{"compound": "amorphous In-Ga oxide (In:Ga = 2:1)", "system": "In atom (bonded to 5 O and 1 H; to 6 O without the defect; 2.28 Å from the defect) at an O vacancy holding one H (charge -1; as H on metal; the missing O was bonded to 2 In and 2 Ga; nearest metals In at 1.9 Å, Ga at 1.9 Å, Ga at 2.1 Å, In at 2.6 Å and Ga at 3.5 Å)", "method": "r²SCAN", "remark": "such values missed their lab check, which had only other elements; a learned potential made the glass; metals trap two of the electrons, and in HSE06 such forms are almost never as stable as charge +1", "quadrupole coupling C_Q of ¹¹⁵In [MHz]": -223, "field-gradient asymmetry η": 0.79}